DFT results

- cassiterite (SnO2), Si-for-Sn substitution, charge +1, spin 1/2, about C2v symmetry, nucleus: Sn with 6 O at 2.05 to 2.12 Å, 3.64 Å from the atom with the most spin, mean of 2 alike: DD-PBE0 on HSE06 geometries (remark: the isotropic part lacks core polarization) isotropic ¹¹⁹Sn hyperfine coupling a 15.8 MHz, axial ¹¹⁹Sn hyperfine coupling b (A∥ = a + 2b) -0.51 MHz